Ge5SSe5Sn (space group Pm), neutral antisite Ge on the Se sublattice (site 3 of 5), supercell size: 24 atoms, reference: pure elements
functional: DFT (LDA)
remark: doubtful: it includes the strain energy of another functional's geometry
formation enthalpy: 1.65 eV

CaZn2 (space group P6_3/mmc), neutral Zn vacancy defect (12-fold site), 36-atom simulation cell, Zn-rich chemical potentials
functional: DFT (r2SCAN)
formation enthalpy: 1.12 eV

AgGe2La2Pd (space group P-6m2), neutral La vacancy defect, supercell size: 24 atoms, reference: pure elements
functional: hybrid DFT (HSE06)
remark: doubtful: it includes the strain energy of another functional's geometry
formation enthalpy: 5.21 eV

Fe3Sn4 (space group C2/m), neutral Sn vacancy defect (site 1 of 2), 28-atom simulation cell, Fe-rich chemical potentials
functional: hybrid DFT (HSE06)
remark: doubtful: it includes the strain energy of another functional's geometry
formation enthalpy: 1.64 eV

Ag3Mg3Pd2 (space group P-62m), neutral Mg vacancy defect, supercell size: 24 atoms, reference: pure elements
functional: hybrid DFT (HSE06)
remark: doubtful: it includes the strain energy of another functional's geometry
formation enthalpy: 1.96 eV

Ca3Ga4Pt4 (space group I-42m), neutral Ca vacancy defect (site 1 of 2), supercell size: 33 atoms, reference: pure elements
functional: hybrid DFT (HSE06)
remark: doubtful: it includes the strain energy of another functional's geometry
formation enthalpy: 2.59 eV

Mn4GaGe3 (space group R3), neutral Ge vacancy, 32-atom cell, from the pure elements
functional: DFT (r2SCAN)
remark: doubtful: it includes the strain energy of another functional's geometry
formation enthalpy: 1.16 eV

AsIn6NP4 (space group P3m1), neutral antisite In on the P sublattice (site 4 of 4), supercell size: 36 atoms, reference: pure elements
functional: vdW-DF3-opt1
formation enthalpy: 2.26 eV

PdAgS4 (space group P2/c), neutral Pd vacancy, 24-atom cell, from the pure elements
functional: WC
remark: doubtful: it includes the strain energy of another functional's geometry
formation enthalpy: 2.02 eV

C3Si4Sn (space group R3m), neutral Sn vacancy defect, supercell size: 32 atoms, reference: pure elements
functional: PET-MAD-S 1.6 (machine-learned potential)
formation enthalpy: 4.25 eV

AgHfRh2 (space group P4/mmm), neutral antisite Hf on the Ag sublattice, supercell size: 32 atoms, reference: pure elements
functional: SG4
remark: doubtful: it includes the strain energy of another functional's geometry
formation enthalpy: -2.12 eV

Al2As6BGa3 (space group P3m1), neutral As vacancy defect (site 2 of 6), supercell size: 48 atoms, reference: pure elements
functional: vdW-DF2
remark: doubtful
formation enthalpy: 3.53 eV